DFT results

PBEsol run on YAg2P2 (I4/mmm, tetragonal) finished: cell volume per atom = 17.9 Å3/atom
PBE run on Ta2PtCu (P4/mmm, tetragonal) finished: formation energy = -0.12 eV/atom